Computed values

At the r²SCAN level, an N vacancy with added H near the interface of Al2O3 on GaN(0001) (1.5 Å into the GaN from interface 1, the Ga face, (0001), of GaN against Al2O3) (remark: one site in one model; shallow levels aren't counted; the passivant doesn't stay bonded at the defect; includes a wider rearrangement of the stack; its depth differs with its charge) shows a stable charge with the Fermi level at the VBM of GaN of 4 e and a stable charge with the Fermi level at the CBM of GaN of 0.00 e.
According to HSE, a V_N–H complex near the Si3N4/polar GaN interface (3.9 Å inside GaN from interface 1, Si3N4/GaN on the (0001) Ga face) (remark: one site in one model; shallow levels aren't counted; the passivant doesn't stay bonded at the defect) has a stable charge with the Fermi level at the VBM of GaN of 2 e and a stable charge with the Fermi level at the CBM of GaN of 0.00 e.
According to TASK, the V_O + 2H defect close to the SiO2/GaN(1-100) interface (distance from interface 1 into the amorphous SiO2: 0.7 Å) (remark: one site in one model; shallow levels aren't counted; includes a wider rearrangement of the stack) has a stable charge with the Fermi level at the VBM of GaN of 2 e and a stable charge with the Fermi level at the CBM of GaN of 0.00 e.
According to HISS, an interface-adjacent H interstitial in the Al2SiO5/GaN(0001) heterostructure (in a-Al2SiO5, 2.8 Å from interface 2 with the N face (000-1) of GaN, relaxed with 1 O bond(s) at charge +1 and 1 Al bond(s) at charge -1) (remark: one site in one model; shallow levels aren't counted; its depth differs with its charge) has a stable charge with the Fermi level at the VBM of GaN of 1 e and a stable charge with the Fermi level at the CBM of GaN of -1 e.